First-principles data

r2SCAN+rVV10 predicts that Ca2BiCl [R-3m] has a max ν_NQR(²⁰⁹Bi) of 33.8 MHz.